With r2SCAN with HSE06's shift, we obtain for amorphous 54SnO₂-25.4ZnO-14.8HfO₂-5.8In₂O₃ (mol%) (remark: a learned potential made the glass) a n (λ = 633 nm) of 2.061. With r²SCAN, we obtain for amorphous Ti₅₆Zr₃₉B₅ alloy (remark: a learned potential made the glass) a material density of 5.462 g/cm³, a mean coordination number of 11.9, a mean bond length of 2.983 angstrom and a ΔEf of 0.0804 eV atom⁻¹. With r2SCAN with HSE06's shift, we obtain for amorphous Ge20Ga8Te56Se16 (remark: a learned potential made the glass) a n (λ = 1550 nm) of 3.915. Calculations on a-Ge₂₂As₁₉S₅₉ with HSE06 (remark: a learned potential made the glass) yield a calculated energy gap excluding band tails of 2.75 eV. With r2SCAN+rVV10, we obtain for amorphous 71SiO₂-19.4K₂O-9.7Na₂O (mol%) (remark: a learned potential made the glass) a material density of 2.349 g/cm³, a tensile modulus of 43.4 GPa, a mean cationic coordination number ⟨CN⟩ of 4.89, a mean bond length of 2.227 angstrom and a ΔEf of -2.75 eV atom⁻¹. With r²SCAN, we obtain for a-Sb₃₂Ge₆Se₅₀Te₁₂ (remark: a learned potential made the glass) a zero-frequency dielectric constant of 27.5. With r2SCAN+rVV10, we obtain for a-Ge₄₂Sb₂₆Se₃₂ (remark: a learned potential made the glass) a material density of 5.244 g/cm³, a tensile modulus of 37.9 GPa, a mean coordination number of 3.18, a mean bond length of 2.584 angstrom and a ΔEf of -0.0119 eV atom⁻¹. Calculations on amorphous Si87P13 oxide with r²SCAN (remark: a learned potential made the glass) yield a zero-frequency dielectric constant of 3.94. With r2SCAN+rVV10, we obtain for a-Ge₃₂As₁₆Te₄₀Se₁₂ (remark: a learned potential made the glass) a material density of 5.136 g/cm³, a tensile modulus of 23.7 GPa, a mean coordination number of 2.79, a mean bond length of 2.569 angstrom and a ΔEf of 0.0237 eV atom⁻¹. Calculations on amorphous 85.7SiO₂-8.6B₂O₃-5.7Al₂O₃ (mol%) with r²SCAN (remark: a learned potential made the glass) yield a zero-frequency dielectric constant of 3.83. Calculations on amorphous 78SiO₂-22Ta₂O₅ (mol%) with r²SCAN (remark: a learned potential made the glass) yield a formation energy E_f of -2.923 eV atom⁻¹. Calculations on amorphous Si90Al10 oxynitride with 20% N with r2SCAN with HSE06's shift (remark: a learned potential made the glass) yield a calculated Tauc gap of 6.25 eV and a n (λ = 633 nm) of 1.610. With r²SCAN, we obtain for amorphous Zr51Si28Ti16P5 (remark: a learned potential made the glass) a material density of 5.554 g/cm³, a mean coordination number of 11.9, a mean bond length of 3.006 angstrom and a ΔEf of -0.588 eV atom⁻¹. Calculations on a-B₄₅C₃₅H₂₀ (density 2.203 g/cm³) with r2SCAN with HSE06's shift (remark: a learned potential made the glass; this method failed a lab check: refractive index) yield a n (λ = 633 nm) of 2.905. With r2SCAN with HSE06's shift, we obtain for a-Sb₃₈Te₆₂ (remark: a learned potential made the glass) a n (λ = 1550 nm) of 5.216. With r²SCAN, we obtain for amorphous Si51B49 oxynitride with 15% N (remark: a learned potential made the glass) a zero-frequency dielectric constant of 4.07. Calculations on a-Si₃₅C₆₅ (density 2.462 g/cm³) with r2SCAN+rVV10 (remark: a learned potential made the glass) yield a mean bond length of 1.810 angstrom, a ΔEf of 0.492 eV atom⁻¹ and a hydrostatic pressure of -4.2 GPa. With r2SCAN with HSE06's shift, we obtain for a-Ge₃₆Se₃₂Te₃₂ (remark: a learned potential made the glass; this method failed a lab check: Tauc gap, between like materials) a calculated Tauc gap of 0.845 eV. Calculations on amorphous Si92Al8 oxynitride with 25% N with r2SCAN+rVV10 (remark: a learned potential made the glass) yield a material density of 2.572 g/cm³, a tensile modulus of 114 GPa, a mean cationic coordination number ⟨CN⟩ of 3.99, a mean bond length of 1.669 angstrom and a ΔEf of -2.41 eV atom⁻¹. Calculations on amorphous 88.3SiO₂-11.7B₂O₃ (mol%) with r2SCAN with HSE06's shift (remark: a learned potential made the glass) yield a calculated Tauc gap of 8.29 eV and a n (λ = 633 nm) of 1.465. With r2SCAN with HSE06's shift, we obtain for a-Si₀.₉₅Zr₀.₀₅O₀.₅₂₈N₀.₉₈₁ (remark: a learned potential made the glass) a calculated Tauc gap of 4.13 eV and a n (λ = 633 nm) of 1.898. Calculations on amorphous 36.5Ta₂O₅-54TiO₂-9.5Bi₂O₃ (mol%) with r2SCAN+rVV10 (remark: a learned potential made the glass) yield a material density of 6.613 g/cm³, a tensile modulus of 84.7 GPa, a mean cationic coordination number ⟨CN⟩ of 5.54, a mean bond length of 1.992 angstrom and a ΔEf of -2.94 eV atom⁻¹. Calculations on amorphous 51ZnO-20WO₃-19SiO₂-10GeO₂ (mol%) with r2SCAN+rVV10 (remark: a learned potential made the glass) yield a material density of 5.253 g/cm³, a tensile modulus of 70.0 GPa, a mean cationic coordination number ⟨CN⟩ of 4.45, a mean bond length of 1.876 angstrom and a ΔEf of -2.10 eV atom⁻¹. Calculations on a-Si₃₀C₃₉N₃₁ (density 2.971 g/cm³) with r2SCAN+rVV10 (remark: a learned potential made the glass) yield a tensile modulus of 280 GPa, a mean coordination number of 3.43, a mean bond length of 1.682 angstrom, a ΔEf of -0.262 eV atom⁻¹ and a hydrostatic pressure of 3.2 GPa. Calculations on a-As₂₄Si₂₀Ge₁₁.₅Se₄₄.₅ with HSE06 (remark: a learned potential made the glass) yield a calculated energy gap excluding band tails of 2.25 eV. With r2SCAN+rVV10, we obtain for amorphous Ge13S50Te37 (remark: a learned potential made the glass) a material density of 3.952 g/cm³, a tensile modulus of 15.8 GPa, a mean coordination number of 2.32, a mean bond length of 2.402 angstrom and a ΔEf of -0.0311 eV atom⁻¹. With r2SCAN+rVV10, we obtain for amorphous 33.3Ta₂O₅-66.7TeO₂ (mol%) (remark: a learned potential made the glass) a material density of 6.567 g/cm³, a tensile modulus of 75.1 GPa, a mean cationic coordination number ⟨CN⟩ of 4.86, a mean bond length of 1.956 angstrom and a ΔEf of -2.14 eV atom⁻¹. Calculations on a-Si₃₉Ge₂₁Te₄₀ with r²SCAN (remark: a learned potential made the glass) yield a zero-frequency dielectric constant of 18.8. Calculations on amorphous Si50Al35Y15 oxynitride with 22% N with r²SCAN (remark: a learned potential made the glass) yield a zero-frequency dielectric constant of 8.99. With r2SCAN with HSE06's shift, we obtain for amorphous 76.3ZnO-20.6WO₃-3.1Ga₂O₃ (mol%) (remark: a learned potential made the glass) a n (λ = 633 nm) of 1.950. With r2SCAN+rVV10, we obtain for amorphous Si79P21 oxide (remark: a learned potential made the glass) a material density of 2.370 g/cm³, a tensile modulus of 67.8 GPa, a mean cationic coordination number ⟨CN⟩ of 4.02, a mean bond length of 1.606 angstrom and a ΔEf of -2.81 eV atom⁻¹. Calculations on a-Ge₁₈Si₁₈Te₆₄ with r2SCAN with HSE06's shift (remark: a learned potential made the glass) yield a n (λ = 1550 nm) of 3.599.